Simulation summary

| Compound | Space group | Theory | Lowest optical-branch frequency at the BZ center (negative for an imaginary mode) [cm^-1] |
|---|---|---|---|
| YZn₃ | Pm3̄m, #221 | WC | -74.39 |
| TiZrSi | Fmmm, #69 | PET-OMat-S (machine-learned potential) | 145.0 |